According to PBEsol against the same structure relaxed again, calcite LuBO3 (R-3c) (compare: structure) has a PBEsol energy relative to the lower-energy structure in its trial report of 46 meV per atom.